ZnCu₂Sr₂ (Immm, No. 71) was studied in PET-OMAD-S (machine-learned potential), where its Hill-averaged shear modulus G_H equals 13.52 GPa, its modulus of elasticity (Hill average) equals 35.14 GPa, its Poisson's ratio (Voigt–Reuss–Hill average) equals 0.299, its longitudinal sound speed in the polycrystalline material equals 3.014 km s⁻¹, its polycrystalline transverse sound velocity equals 1.613 km s⁻¹ and its Θ_D (elastic) equals 187.3 K.
Within MACE-MPA-0 (machine-learned potential), GaZr₃ (Pm-3n, No. 223) is found to have a Hill-averaged shear modulus G_H of 50.40 GPa, a modulus of elasticity (Hill average) of 129.4 GPa, a C11 of 183.4 GPa, a C12 of 57.88 GPa, a C44 of 43.51 GPa and a Poisson's ratio (Voigt–Reuss–Hill average) of 0.284.
CsTe (Pbam, No. 55) was studied in DFT-PBEsol, where its Hill-averaged shear modulus G_H equals 8.86 GPa, its modulus of elasticity (Hill average) equals 21.88 GPa, its Poisson's ratio (Voigt–Reuss–Hill average) equals 0.235, its longitudinal sound speed in the polycrystalline material equals 2.248 km s⁻¹ and its polycrystalline transverse sound velocity equals 1.323 km s⁻¹.
Within DFT-PBEsol, AlInO₃ (R32, No. 155) is found to have a Hill-averaged shear modulus G_H of 89.55 GPa, a modulus of elasticity (Hill average) of 233.9 GPa, a C11 of 353.9 GPa, a C12 of 170.1 GPa and a C13 of 120.9 GPa.
Within SevenNet-l3i5 (machine-learned potential), Sr₄SeTe₃ (Cmmm, No. 65) is found to have a Hill-averaged shear modulus G_H of 15.89 GPa, a modulus of elasticity (Hill average) of 41.06 GPa, a Poisson's ratio (Voigt–Reuss–Hill average) of 0.292, a longitudinal sound speed in the polycrystalline material of 3.415 km s⁻¹, a polycrystalline transverse sound velocity of 1.850 km s⁻¹ and a Θ_D (elastic) of 185.6 K.
CrPd4 (I4/m) was studied in MACE-MPA-0 (machine-learned potential) (remark: not the ground state), where its Hill-averaged shear modulus G_H equals 56.02 GPa, its modulus of elasticity (Hill average) equals 149.5 GPa, its C11 equals 213.7 GPa, its C12 equals 110.7 GPa, its C13 equals 130.9 GPa and its C33 equals 182.7 GPa.
Within PET-OMat-S (machine-learned potential), Ga₂SrP₂ (R-3m, No. 166) is found to have a Hill-averaged shear modulus G_H of 44.53 GPa, a modulus of elasticity (Hill average) of 107.4 GPa, a C11 of 128.2 GPa, a C12 of 25.58 GPa, a C13 of 31.53 GPa and a C33 of 113.5 GPa.
GaSbTeO₆ (P312, No. 149) was studied in MACE-MPA-0 (machine-learned potential), where its Hill-averaged shear modulus G_H equals 27.55 GPa, its modulus of elasticity (Hill average) equals 72.54 GPa, its C11 equals 183.9 GPa, its C12 equals 97.52 GPa, its C13 equals 31.10 GPa and its C33 equals 53.04 GPa.
Cd₂SiGeN₄ (I-4, No. 82) was studied in MACE-MPA-0+D3(BJ) (machine-learned potential), where its Hill-averaged shear modulus G_H equals 64.14 GPa, its modulus of elasticity (Hill average) equals 169.6 GPa, its highest Γ-point phonon frequency of the simulation cell equals 798.9 cm⁻¹, its energy relative to the composition-weighted average of CdGeN₂ and CdSiN₂ in their I-42d forms equals -0.276 meV atom⁻¹, its Poisson's ratio (Voigt–Reuss–Hill average) equals 0.322 and its longitudinal sound speed in the polycrystalline material equals 6.210 km s⁻¹.
Within SevenNet-0+D3(BJ) (machine-learned potential), Bi₂In₂Se₅ (P-3m1, No. 164) is found to have a Hill-averaged shear modulus G_H of 13.93 GPa, a modulus of elasticity (Hill average) of 38.11 GPa, a C11 of 70.46 GPa, a C12 of 38.56 GPa, a C13 of 39.84 GPa and a C33 of 57.12 GPa.
HgCdSeTe (I2₁2₁2₁, No. 24) was studied in DFT-PBEsol, where its Hill-averaged shear modulus G_H equals 14.06 GPa, its modulus of elasticity (Hill average) equals 38.26 GPa, its Poisson's ratio (Voigt–Reuss–Hill average) equals 0.361, its longitudinal sound speed in the polycrystalline material equals 3.063 km s⁻¹, its polycrystalline transverse sound velocity equals 1.429 km s⁻¹ and its Θ_D (elastic) equals 151.9 K.
Cd₆SSe₄Te (P3m1, No. 156) was studied in PET-MAD-S 1.6 (machine-learned potential), where its Hill-averaged shear modulus G_H equals 15.38 GPa, its modulus of elasticity (Hill average) equals 41.64 GPa, its C11 equals 69.42 GPa, its C12 equals 38.12 GPa, its C13 equals 33.87 GPa and its C33 equals 76.39 GPa.
Within GFN1-xTB (tight binding), HgPb₄Se₃Te₂ (R3m, No. 160) is found to have a Hill-averaged shear modulus G_H of 40.08 GPa, a modulus of elasticity (Hill average) of 104.5 GPa, a C11 of 133.0 GPa, a C12 of 49.05 GPa, a C13 of 78.12 GPa and a C33 of 123.1 GPa.
Within PET-OMAD-S (machine-learned potential), MoNb (Cmmm, No. 65) is found to have a Hill-averaged shear modulus G_H of 58.84 GPa, a modulus of elasticity (Hill average) of 160.9 GPa, a Poisson's ratio (Voigt–Reuss–Hill average) of 0.367, a longitudinal sound speed in the polycrystalline material of 5.404 km s⁻¹, a polycrystalline transverse sound velocity of 2.474 km s⁻¹ and a Θ_D (elastic) of 327.3 K. Measurements on Nb0.5Mo0.5 (alloy, bcc, Im-3m) find a Debye temperature of 380 K (calorimetric).
Pd₂Si (P4/nmm, No. 129) was studied in MACE-MPA-0 (machine-learned potential), where its Hill-averaged shear modulus G_H equals 33.29 GPa, its modulus of elasticity (Hill average) equals 93.60 GPa, its structural energy difference relative to the P-62m form equals 73.07 meV atom⁻¹, its Poisson's ratio (Voigt–Reuss–Hill average) equals 0.406, its longitudinal sound speed in the polycrystalline material equals 4.851 km s⁻¹ and its polycrystalline transverse sound velocity equals 1.929 km s⁻¹.
Co₄AlTa (F-43m, No. 216) was studied in PET-OMat-S (machine-learned potential), where its Hill-averaged shear modulus G_H equals 77.23 GPa, its modulus of elasticity (Hill average) equals 206.4 GPa, its C11 equals 290.1 GPa, its C12 equals 169.6 GPa, its C44 equals 91.17 GPa and its Poisson's ratio (Voigt–Reuss–Hill average) equals 0.336.
Within PET-OMat-S (machine-learned potential), AlNiRuMg (F-43m, No. 216) is found to have a Hill-averaged shear modulus G_H of 80.52 GPa, a modulus of elasticity (Hill average) of 203.9 GPa, a C11 of 230.1 GPa, a C12 of 103.0 GPa, a C44 of 94.36 GPa and a Poisson's ratio (Voigt–Reuss–Hill average) of 0.266.
Within MACE-MPA-0 (machine-learned potential), RuTiO₃ (R-3, No. 148) (remark: doubtful: it relaxed to a cell whose proportions differ from the given one's by over 8%) is found to have a Hill-averaged shear modulus G_H of 35.12 GPa, a modulus of elasticity (Hill average) of 99.30 GPa, a C11 of 254.7 GPa, a C12 of 202.1 GPa, a C13 of 154.9 GPa and a C33 of 218.2 GPa.
MoWTa₂As₄ (Amm2, No. 38) was studied in PET-OMat-S (machine-learned potential), where its Hill-averaged shear modulus G_H equals 102.3 GPa, its modulus of elasticity (Hill average) equals 257.6 GPa, its Poisson's ratio (Voigt–Reuss–Hill average) equals 0.259, its longitudinal sound speed in the polycrystalline material equals 5.230 km s⁻¹, its polycrystalline transverse sound velocity equals 2.984 km s⁻¹ and its Θ_D (elastic) equals 383.9 K.
In₃BP₃As (Amm2, No. 38) was studied in DFT-PBEsol, where its Hill-averaged shear modulus G_H equals 35.57 GPa, its modulus of elasticity (Hill average) equals 91.76 GPa, its Poisson's ratio (Voigt–Reuss–Hill average) equals 0.290, its estimated Vickers hardness (empirical correlation) equals 5.371 GPa, its longitudinal sound speed in the polycrystalline material equals 4.951 km s⁻¹ and its polycrystalline transverse sound velocity equals 2.693 km s⁻¹.
In₅P₃Sb₂ (I-4m2, No. 119) was studied in DFT-r2SCAN, where its Hill-averaged shear modulus G_H equals 28.22 GPa, its modulus of elasticity (Hill average) equals 72.59 GPa, its C11 equals 102.0 GPa, its C12 equals 24.66 GPa and its C13 equals 43.68 GPa.
CoNiCu (P4mm) was studied in SevenNet-0 (machine-learned potential), where its Hill-averaged shear modulus G_H equals 56.06 GPa, its modulus of elasticity (Hill average) equals 152.9 GPa, its C11 equals 286.7 GPa, its C12 equals 118.1 GPa, its C13 equals 156.5 GPa and its C33 equals 250.0 GPa.
Within DFT-HSE06, Sn₂YN₃ (P-3m1, No. 164) is found to have a Hill-averaged shear modulus G_H of 40.53 GPa, a modulus of elasticity (Hill average) of 111.9 GPa, a C11 of 240.6 GPa, a C12 of 119.8 GPa, a C13 of 102.8 GPa and a C33 of 274.4 GPa.
Within DFT-PBEsol, SiO₂ (I4₁/amd, No. 141) is found to have a Hill-averaged shear modulus G_H of 155.8 GPa, a modulus of elasticity (Hill average) of 383.2 GPa, a C11 of 497.3 GPa, a C12 of 114.2 GPa and a C13 of 142.7 GPa. When SiO2 (amorphous) is measured, the Young's modulus is 70 GPa (bulk). When SiO2 (amorphous, silica glass) is measured, the shear modulus is 31.2 GPa.